Calculated properties

| Formula | Space group | Theory | Result |
|---|---|---|---|
| Li2BC | P-6m2 | r2SCAN+rVV10 | width of the spectral range with hyperbolic behavior 1.24 eV; CIELAB chroma C*_ab 45; lightness L* 73; colour coordinate a* -6; b* value 44; smallest eigenvalue of the plasma frequency tensor 0.86 eV |
| IrBe2Al | Fm-3m | DFT-r2SCAN | total magnetic moment per atom 0.0 μB/atom |